PBEsol predicts that tetragonal Rh4ZrMg2Ge (P4/mmm, no. 123) has an elastic constant C33 of 220.4 GPa, an elastic constant C44 of 78.38 GPa, a Poisson's ratio (Hill average) of 0.325, a longitudinal speed of sound in a polycrystal of 5.497 km/s, a transverse speed of sound in a polycrystal of 2.799 km/s and an elastic Debye temperature of 380.6 K.
r2SCAN gives Ti8FeCo3In4 (P1) (at 12 GPa) a density of states within about 0.4 eV of the Fermi level of 0.812 states/eV per atom.
PET-OMat-S (machine-learned potential) predicts that tetragonal Rh2YB2C (I4/mmm, no. 139) (at 5 GPa) has a lowest optical phonon at the zone centre (negative if imaginary) of 93.76 cm⁻¹.
LDA predicts that V2WMoS8 (Imm2) (remark: doubtful) has a formation energy of -1.25 eV per atom.
r2SCAN gives rhombohedral ZnCo2RuSc4 (R-3m, no. 166) a formation energy of -0.38 eV per atom.
r2SCAN predicts that Ca2AgGe2 (C2/m) (on the lattice of Ca2CuGe2) has a mean distance to the nearest neighbour of 2.720 Å and a mean distance from the Ag site to its 4 nearest neighbours of 2.652 Å.
r2SCAN gives rhombohedral Be3HgS3Te (R3m, no. 160) a formation energy of -0.78 eV per atom.
LDA predicts that tetragonal CdPt5Co4 (P4/mmm, no. 123) (remark: doubtful) has a magnetocrystalline anisotropy (positive for an easy axis) of 0.066 meV/atom and a magnetocrystalline anisotropy per volume (positive for an easy axis) of 0.797 MJ/m³.
r2SCAN predicts that orthorhombic Pd3Pt3Lu2 (Pmmm, no. 47) has a volume of 16.7 Å³ per atom.
PBEsol gives trigonal TiBaAs2O8 (P-3, no. 147) a median energy of the optical transitions of 7.607 eV.
PBEsol predicts that rhombohedral TcCaF6 (R-3, no. 148) has a volume of 18.0 Å³ per atom.
HSE06 predicts that monoclinic TiCsSe2 (C2/c, no. 15) has a volume of 36.5 Å³ per atom.
r2SCAN+D3(BJ) gives monoclinic C10H18 (P21/c, no. 14) (at 1.5 GPa) a calculated smallest direct gap of 6.848 eV.
r2SCAN predicts that tetragonal WMg3N4 (I-42m, no. 121) has a volume of 12.9 Å³ per atom.
evGW0@PBEsol gives triclinic Ga2CdZnCu2S6 (P1, no. 1) a calculated band gap of 1.30 eV.
HSE06 predicts that monoclinic Sn2Cd3Se2Te3 (C2/m, no. 12) (-1.5% biaxial strain in the (001) plane) has a density of states within about 0.2 eV of the Fermi level of 0.047 states/eV per atom, an energy relative to the unstrained cell of 3.077 meV/atom and a mean in-plane stress, positive in tension of -1.206 GPa.
BLYP gives K2NiF4-type rubidium tetrafluorozincate (I4/mmm, no. 139) a volume of 18.3 Å³ per atom.
r2SCAN gives tetragonal HgCdAgBSe4 (I-4, no. 82) (+3% uniaxial strain along [100], other dimensions held) a calculated smallest direct gap of 0.194 eV.
SCAN predicts that Ni2Pd4Cu3Sn3 (P3m1) (at 4 GPa) has a density of states within about 0.4 eV of the Fermi level of 0.447 states/eV per atom.
PBEsol gives orthorhombic Co2RhSc3Ge3 (Amm2, no. 38) a volume of 15.1 Å³ per atom.
r2SCAN predicts that La3YSc2O6 (C2/m) (-1% uniaxial strain along [001]) has a lattice constant a of 6.647 Å, a lattice constant b of 11.56 Å, a lattice constant c of 6.578 Å, a density of 4.804 g/cm³, a mean distance to the nearest neighbour of 2.147 Å and a shortest distance from Y to its first shell of neighbours of 2.134 Å.
vdW-DF-cx gives Li2PbSi (F-43m) a formation energy of 0.00 eV per atom.
PET-MAD-S 1.6 (machine-learned potential) predicts that Hf4BC3 (Pm-3m) has a bulk modulus of 199 GPa.
PBEsol predicts that Ni8AgIn3 (P-6m2) (remark: doubtful: the average over energy may be far from the value at the Fermi level itself, and can even change the other way) has a density of states within about 0.4 eV of the Fermi level of 1.036 states/eV per atom.
PBEsol gives Sn7S6Se (R-3) (+1.5% biaxial strain in the (11-20) plane) a lattice constant c of 10.16 Å, a density of 5.355 g/cm³, a mean distance to the nearest neighbour of 2.859 Å, a shortest distance from S to its first shell of neighbours of 2.838 Å, a longest distance from S to its first shell of neighbours of 2.944 Å and a strain normal to the (11-20) plane of -1.395 %.
HSE06 gives Pb2CdSn3S6 (C2/m) a calculated band gap of 0.72 eV.
LDA predicts that orthorhombic plutonium disilicide (Cmmm, no. 65) has a magnetic moment of 0.00 μB per atom.
PBEsol predicts that rhombohedral Ag3GeF7 (R3m, no. 160) (+3% uniaxial strain along [11-20], other dimensions held) (remark: doubtful) has a hole mass (harmonic mean over directions) of 3.399 m_e.
PBEsol predicts that FePd2PtNi4 (Pmmm) has a density of states within about 0.2 eV of the Fermi level of 1.209 states/eV per atom, a spin polarisation near the Fermi level of -56.88 %, a shear modulus (Hill average) of 91.13 GPa, a Young's modulus (Hill average) of 240.3 GPa, a largest spin moment on one atom of 3.004 μB and a Poisson's ratio (Hill average) of 0.319.
optB88-vdW gives tetragonal ZnLi3Sc4 (P4/mmm, no. 123) a formation energy of 0.06 eV per atom.
HSE06+D3(BJ) predicts that orthorhombic CuOCl (Pna21, no. 33) has a calculated smallest direct gap of 0.375 eV.
HSE06+D3 predicts that rhombohedral C4Cl3CoO4Si (R3, no. 146) (-1.5% uniaxial strain along [11-20]) has a volume of 19.9 Å³ per atom.